Calculated properties

4H-silicon carbide, copper-for-carbon substitution (Cu_C), 4H polytype, quasi-cubic (k) C site, charge +3, Cu relaxed off the site, no free-carrier scattering, 1e20 defects/cm³, averaged over directions | PBEsol (partly with r²SCAN force constants) + T-matrix and Boltzmann transport (remark: the same calculation in r2SCAN missed its lab check on dopants that give free carriers; the defect's scattering is probably a little low; may not be converged in the phonon mesh; from a small supercell, whose images affect the defect strongly) | LTC at 300 K with a 20 nm boundary MFP 22.2 W/(m K) | LTC at 300 K with a 100 nm boundary MFP 43.8 W/(m K) | LTC at 300 K with a 1000 nm boundary MFP 69.7 W/(m K)